Crystal, Space group, Functional, Remark, B_0 [GPa], experiment
Sc2Ge2S5, P-3m1, DFT-LDA, -, 54, -
Ge2 Hf1 O8 Si1, "Pmmm, No. 47", SevenNet-l3i5 (machine-learned potential), -, 221, -
iron, "Fm-3m, No. 225", DFT-LDA, doubtful, 349, Fe (Im-3m): bulk modulus 168.3 GPa (300 K)
Ge1 O2 Sn1, "P4mm, No. 99", PET-OMat-S (machine-learned potential), -, 36, -